formula & space group & method & result \\
\hline
ZrSe3 & P21/m & r2SCAN & electronic permittivity 9.31 \\
half-Heusler MgCuBi & F-43m & r2SCAN & phonon-limited resistivity at 300 K along the best direction in r2SCAN 17.68 μΩ cm \\